Simulation summary

| crystal | space group | case | theory | E_form [eV] |
|---|---|---|---|---|
| In2Si2O7 | C2/m | neutral Si-on-In antisite, 33-atom cell, from the pure elements | PBE | 0.05 |